Calculated properties

tetragonal PbTiO3 (P4mm), vanadium (V, which isn't a vacancy) on Ti's site
functional: r²SCAN with HSE06 band edges
remark: this method missed its lab check on levels
no-phonon line energy for electron trapping by the defect in charge state +1: 1.61 eV
relaxation energy for electron capture in charge state +1: 0.61 eV
classical electron capture barrier ΔE_b (initial charge +1): 0.41 eV

vanadium aluminum carbide (V2AlC) (P63/mmc, hexagonal), Cr_i
functional: optB86b-vdW on r²SCAN geometries
Cr site moment, m(Cr): 0 Bohr magnetons

reaction Rh(acac)(CO)2* + O* → Rh(CO)2* + CH3C(O)2CHC(CH3)O* on Rh(111), acac: acetylacetonate
functional: harmonic transition-state theory on optB88-vdW//rev-vdW-DF2
remark: the same calculation in rev-vdW-DF2 missed its lab check on barriers; a ligand is bound by another atom than usual; the saddle is only one stage's, and another may be higher; DFT didn't follow the whole path
log10 of the site-normalized backward rate constant in s⁻¹ at unit coverages, 300 °C: 9.8

amorphous In-Ga-Zn oxide (In:Ga:Zn = 1:4:1), O atom (bonded to 2 Ga and 1 Zn; 3.60 Å from the defect) at interstitial H (charge +1; as a hydroxyl; nearest metals Ga at 2.3 Å, In at 2.5 Å, In at 2.5 Å, Ga at 2.6 Å and Ga at 2.8 Å)
functional: LAK on r²SCAN geometries
remark: such values missed their lab check; a learned potential made the glass
¹⁷O quadrupolar coupling constant C_Q: 5.13 MHz

reaction Al(N(CH3)2)* → Al* + N(CH3)2* on Al-terminated D023-ZrAl3(110)
functional: r²SCAN+rVV10//rev-vdW-DF2
remark: the same calculation in rev-vdW-DF2 missed its lab check; the barrier may be too low, as DFT didn't follow the whole path
intrinsic activation energy of the surface step, from the adsorbed reactant: 0.76 eV

amorphous InZnO_x (In/Zn = 2/1), Zn atom (bonded to 4 O; 2.35 Å from the defect) at an O vacancy (charge 0; the missing O was bonded to 1 In and 3 Zn; nearest metals Zn at 1.9 Å, In at 2.2 Å, Zn at 2.3 Å, Zn at 2.3 Å and In at 3.3 Å)
functional: DFT (r2SCAN)
remark: not checked against measurements; a learned potential made the glass; includes a lasting rearrangement of the glass; with the core hole its sign may differ
Zn 1s XPS binding energy shift (initial-state approximation) referenced to the mean of all Zn sites in the defect-free film: 0.36 eV
initial-state zinc 1s core-electron binding energy minus that of the same atom without the defect: -0.05 eV

Si substituted for Al at the metastable coincidence heterointerface between Al-terminated (001)-oriented θ-CuAl2 and Ta-terminated (0001)-oriented WC-prototype TaN, on the most open Al position, 1 solute per 1.08 nm², 3:15 surface-cell ratio, 15° in-plane rotation, TaN under 0.1% and -3.7% strain
functional: DFT (r2SCAN)
remark: not checked against measurements; an idealized interface, with no sites tried inside the TaN; the clean interface may be only metastable
energy change on moving the solute from a substitutional site in bulk CuAl2 to the segregation site: -0.12 eV

amorphous GaZnO_x (Ga/Zn = 2/1), O atom (bonded to 3 Ga; 3.96 Å from the defect) at an O vacancy with one H 3.4 Å away (charge +1; as H on metal; the missing O was bonded to 2 Ga and 1 Zn; the metals nearest to the vacant site are Ga at 1.7 Å, Ga at 2.0 Å, Zn at 2.1 Å, Ga at 3.3 Å and Zn at 3.4 Å)
functional: DFT (r2SCAN)
remark: such values missed their lab check; a learned potential made the glass
¹⁷O quadrupolar coupling constant C_Q: 6.25 MHz
EFG asymmetry parameter η: 0.21

CuAu-type GaInAs2, Pd_Ga, atomically ordered alloy, global-minimum geometry for each charge state q
functional: DFT (r2SCAN)
remark: the spin is unsure; not checked against measurements
lowest eigenvalue of the elastic dipole tensor in charge state 0 (positive for lattice expansion): -5.6 eV
middle principal value of the elastic dipole tensor P_ij at q = 0 (positive = expands the crystal): -2.1 eV
maximum eigenvalue of the elastic dipole tensor P_ij for q = 0 (positive = expansive): 4.7 eV

intermetallic PtAl (P213, cubic), free-standing (100) nanofilm (thickness 3.9 nm), 32 atomic layers, both surfaces Al/Pt-terminated and cut 0.92 Å above the next Al/Pt plane, T = 300 K, transport along the higher-conductivity in-plane <100> direction
functional: PBEsol on rescaled r²SCAN geometries
remark: not checked against measurements
ballistic conductance per unit width for a Fermi level shift of -0.2 eV: 15.3 G₀/nm
ballistic conductance per unit width for a Fermi level shift of -0.1 eV: 11.1 G₀/nm
ballistic conductance per unit width for a Fermi level shift of +0.1 eV: 8.93 G₀/nm
ballistic conductance per unit width for a Fermi level shift of +0.2 eV: 9.61 G₀/nm

polar orthorhombic (Pca21) Hf0.5Zr0.5O2 with Ga on 6.25% of the cation sites and P on 6.25% of the cation sites, 0 GPa, Hf14Zr14Ga2P2O64 quasirandom supercell, single configuration, single domain, 1-axis on the long axis, 3-axis on the polarization vector as defined from cubic fluorite
functional: DFT (r2SCAN)
remark: not checked against measurements
31 component of the piezoelectric stress tensor e: -2.75 C/m²
32 component of the piezoelectric stress tensor e: -2.15 C/m²
15 component of the piezoelectric stress tensor e: -0.40 C/m²
24 component of the piezoelectric stress tensor e: 0.44 C/m²

amorphous In-Ga-Zn oxide (In:Ga:Zn = 10:1:1), O atom (bonded to 3 In and 1 Ga; 2.74 Å from the defect) at an O vacancy holding two H (charge +2; as one H on metal and a hydroxyl; the missing O was bonded to 2 Ga and 1 Zn; nearest metals Ga at 1.8 Å, Zn at 1.9 Å, Ga at 2.8 Å, Ga at 3.2 Å and In at 3.5 Å)
functional: HSE06 on r²SCAN geometries
remark: such values missed their lab check; a learned potential made the glass
¹⁷O quadrupolar coupling constant C_Q: -2.80 MHz

gaseous CoCp(thf), name: (cyclopentadienyl)(tetrahydrofuran)cobalt
functional: binary-encounter-Bethe (BEB) theory on G0W0 levels//ωB97X-D3(BJ)
remark: not checked against measurements
electron-impact total ionization cross section (TICS) at 50 eV: 29.0 Å²
electron-impact total ionization cross section (TICS) at 70 eV: 30.9 Å²
electron-impact total ionization cross section (TICS) at 100 eV: 30.6 Å²
electron-impact total ionization cross section (TICS) at 200 eV: 25.2 Å²
electron-impact total ionization cross section (TICS) at 500 eV: 15.4 Å²
electron-impact total ionization cross section (TICS) at 1000 eV: 9.53 Å²

amorphous GaZnO_x (Ga/Zn = 1/5), O atom (neighbours Ga at 1.90 Å (which has 4 O), Zn at 1.96 Å (4 O), Zn at 1.98 Å (4 O), Zn at 2.36 Å (5 O)), quenched, defect-free, sample ID 4
functional: LAK ΔSCF on r²SCAN geometries
remark: not checked against measurements; a learned potential made the glass
O 1s core-level binding energy shift relative to the O average in the defect-free film: 0.38 eV

the reaction HCHO* → HCO* + H* on Ru(0001) precovered with 5.9 Cl per nm², 1.02 nm² cell
functional: harmonic transition-state theory on rev-vdW-DF2
remark: this method missed its lab check on clean surfaces' barriers; any barrier to entering the layer is left out
log₁₀ of the reaction probability per gas-surface collision at 300 °C, without blocking by the layer: 0.0

cubic Y2O3 (Ia-3, cubic), Va_Y–Va_O complex, charge 0, spin 1/2, on the Y site with 6 O at a mean 2.28 Å, about C1 symmetry, nucleus: O with 4 Y at 2.28 to 2.32 Å, 2.81 Å from the atom with the most spin
functional: hybrid DFT (HSE06)
remark: this charge is never the stable one
smallest-magnitude principal value of the ¹⁷O hyperfine tensor: -2.93 MHz
principal component of A(¹⁷O) with the second-largest magnitude: -3.03 MHz
¹⁷O HFC principal value A_ii (greatest in magnitude): -34.5 MHz
core-polarization contribution to the ¹⁷O isotropic hyperfine coupling constant: 8.86 MHz

Si(111), with one OH on each top Si atom, ordered monolayer of the aminosilane C8H21NSi (O-H* + R-SiMe2(NMe2) → O-SiMe2R* + HNMe2, R = butyl), 2.61 molecules/nm², 1 per cell
functional: rev-vdW-DF2
remark: not checked against measurements
reaction energy per molecule relative to the uncoated surface and gas-phase molecules (negative = favorable): -1.03 eV
monolayer formation energy per unit area from the uncoated surface and the gas (negative if favourable): -2.7 eV/nm²

Ta5N6 (P63/mcm), interstitial C, most stable site, C takes a site of N and pushes that atom out, C next to 1 N, host N displaced off the lattice sites, C taken from diamond
functional: PBEsol on rescaled r²SCAN geometries
remark: not checked against measurements; the real crystal is probably full of vacancies, unlike this ideal one
solution energy without ZPE correction: 3.92 eV

amorphous In-Ga-Zn-O (In:Ga:Zn = 2:1:1), O atom (bonded to 1 In, 1 Ga and 2 Zn; 3.17 Å from the defect) at an O vacancy holding one H (charge +1; as H on metal; the missing O was bonded to 1 In and 2 Ga; nearest metals Ga at 1.7 Å, Ga at 2.2 Å, In at 2.3 Å, In at 3.0 Å and Zn at 3.4 Å)
functional: DFT (r2SCAN)
remark: not checked against measurements; a learned potential made the glass; without the cell's charged background, about 0.2 eV higher per unit of positive charge; with the core hole its sign may differ
O 1s XPS binding energy shift (initial-state approximation) referenced to the mean of all O sites in the defect-free film: 0.31 eV
initial-state oxygen 1s core-electron binding energy minus that of the same atom without the defect: 0.12 eV

diamond-cubic Ge (Fd-3m), S on Ge's site next to a vacancy of Ge, at the measured lattice, charge -1, spin 1/2, about Cs symmetry, nucleus: Ge with 4 Ge at 2.46 to 2.53 Å, 2.53 Å from the atom with the most spin, mean of 2 alike
functional: PBEsol on HSE06 geometries
remark: probably depends on the cell's size; sensitive to the k-mesh
Voronoi spin population of the atom: 0.054 electrons

wurtzite GaN (P63mc), P on N's site next to interstitial H, net spin 1 μB at charge 0 and 0 μB at charge -1, in a metastable form at charge -1
functional: r²SCAN + one-dimensional multiphonon theory with HSE06 coupling
remark: one charge is never the lowest (negative U); such values missed their lab check badly, and real capture can be far faster
direct multiphonon electron capture cross-section at 300 K, charge state 0: 2.9e-16 cm²

a-Si3N4 with 4.3 NH2/nm² and 4.3 NH/nm², etch step (*N)2(*NH)Si(OH) + H2O(g) → (*N)(*NH)Si(OH)2 + *NH (H2O breaking the Si-N back bond (to *N), with a neighbouring group of the surface as the proton's relay), Si site with initial bond lengths Si-O 1.64 Å and Si-N 1.71, 1.79, 1.86 Å, breaking the 1.86 Å bond, 1.16 nm² cell
functional: transition-state theory on RPBE//r²SCAN+rVV10
remark: r2SCAN+rVV10 missed its lab check on barriers; a higher saddle may lie on the way; a lower path may exist; its edge-sharing tetrahedra may be unusually reactive; one patch of a glass that a learned potential made; one site of one small amorphous model; the surface is metastable, as it has a lower form
log base 10 of the number of barrier crossings per second per open site from the gas at 25 °C and 1 Torr: -23.7
log base 10 of the number of barrier crossings per second per open site from the gas at 250 °C and 1 Torr: -13.0
log base 10 of the number of barrier crossings per second per open site from the gas at 600 °C and 1 Torr: -7.2
base-10 logarithm of the first-order rate constant in s⁻¹ for reaction of the adsorbed reactant at 25 °C: -16.3
base-10 logarithm of the first-order rate constant in s⁻¹ for reaction of the adsorbed reactant at 250 °C: -4.4

aqueous cleavage of the Si-O bond of SiF2-O in the ring SiF2O(SiH2O) (a cluster model of strained SiO2) by F⁻, plus 3 explicit H2O, etchant conc. 1 M, proceeding associatively
functional: B3LYP-D4/C-PCM
remark: this method missed its lab check; rough, as its top isn't a saddle
rise in G at 25 °C evaluated between the same two points as the ωB97M-V barrier: 32.0 kJ mol⁻¹

quartz (SiO2) (P3221, trigonal), K_i–Ga_Si complex, charge +1, spin 1/2, about C1 symmetry, nucleus: Si with 4 O at 1.60 to 1.62 Å, 3.53 Å from the atom with the most spin
functional: hybrid DFT (HSE06)
remark: HSE06, which gave the structure, may spread the hole too far; the isotropic part lacks core polarization
smallest-magnitude principal value of the ²⁹Si hyperfine tensor: 7.20 MHz
²⁹Si principal hyperfine coupling constant (intermediate in magnitude): 8.12 MHz
²⁹Si principal hyperfine coupling constant of largest magnitude: 8.90 MHz

hydroxylated (0001) surface of α-Al2O3 with a bridging OH density of 15.3 nm⁻², surface O atom (bonded to 2 Al, and to Zr of the adsorbate; accepting an H bond from O; level with the adsorbate-free surface's top heavy atom) beside the adsorbed product of the step O-H* + Zr(NEtMe)4 → O-Zr(NEtMe)3* + HNEtMe, θ = 0.73 nm⁻²
functional: PBEsol ΔSCF on r²SCAN+rVV10 geometries
remark: its lab check passed, but had no case like this; the product may have lower forms
O 1s BE (vs. E_vac of the adsorbate-free surface, one-point calibration to experiment): 533.47 eV
O 1s CLS relative to the substrate component: -0.87 eV

baddeleyite-type HfO2, La_Hf–C_O complex, O site, CN = 3 (Hf), d_avg = 2.08 Å, M = 1 μB (q = +2), 2 μB (q = +1), metastable at q = +1
functional: DFT (r2SCAN)
remark: it has rearranged away from the named sites; one charge is never the lowest (negative U)
total mass-weighted distortion ΔQ (+2/+1): 2.82 amu^½ Å
maximum atomic displacement between charge states +2 and +1: 0.19 Å

hydroxylated wurtzite ZnO(0001), with 5.6 bridging OH per nm², reaction O-ZnEt* + H2O2 → O-Zn(OEt)* + H2O (oxidant's insertion; following O-H* + ZnEt2 → O-ZnEt* + C2H6; the grafted Zn is bonded to one O and one OH of the surface), 1.08 nm² cell
functional: r²SCAN+rVV10
remark: not checked against measurements; a higher saddle may lie on the way; other bonds change too; the polar slab has an unscreened field; the saddle covers only a later part of the step; the saddle covers only part of the step
barrier for the back reaction of the adsorbed products: 3.00 eV

Si0.5Ge0.5(100)-(2×1), with one Cl on each dimer atom, etch step (*Ge)(*Si)GeCl2 + Cl(g) → (*Ge)GeCl3 + *Si• (Cl• breaking the Ge-Si back bond, from the Ge side; once the site has reacted with 1 Cl2), at a site where one Ge atom starts bonded to Cl at 2.18, Cl at 2.27, Si at 2.44, Ge at 2.53 Å, 1.22 nm² cell
functional: r²SCAN+rVV10
remark: includes the strain of a crowded layer; one random arrangement of the alloy; the saddle may be that of another motion
germanium-chlorine distance in the transition-state geometry, for the bond that forms: 3.79 Å
germanium-silicon distance in the transition-state geometry, for the bond that breaks: 2.49 Å
lower bound on the imaginary frequency of the transition state: 30 1/cm

Co(acac)3 adsorbed on Co/Si-terminated CoSi(100) precovered with 10.2 H per nm², 1.56 nm² cell, acac: acetylacetonate
functional: r²SCAN+rVV10//rev-vdW-DF2
remark: the same calculation in rev-vdW-DF2 missed its lab check on clean surfaces; the slab's lower magnetic state isn't used; it binds differently on the clean surface
adsorption energy difference from the bare surface (positive if weaker): 1.77 eV

amorphous InGaO_x (In/Ga = 1/2), O atom (neighbours Ga at 1.90 Å (which has 4 O), In at 2.08 Å (7 O), In at 2.25 Å (6 O), In at 2.28 Å (6 O)), melt-quench model no. 7, without defects, 1 eV smearing, energy calibration from the experimental ZnO peak position
functional: LAK with a full core hole on r²SCAN geometries
remark: not checked against measurements; a learned potential made the glass
O K-edge absorption intensity at the top of peak 1 of 2 (as a cross section): 1.37 Mb
oxygen K-edge photoabsorption cross section at peak 2 of 2: 0.93 Mb

gaseous TeI4, name: tellurium tetraiodide
functional: binary-encounter-Bethe (BEB) theory on Hartree-Fock orbitals with an ωB97M-V threshold
remark: this method missed its lab check
peak electron-impact TICS: 25.5 Å²

InGaZnO4 (P2/m), Sn on Ga's site next to interstitial F, with its cations ordered, net spin 1 μB at charge +1 and 0 μB at charge 0
functional: DD-r²SCAN
remark: one vibration describes it poorly; such barriers missed their lab check, and real ones can be far lower
classical electron capture barrier at charge +1 from the configuration coordinate diagram: 0.11 eV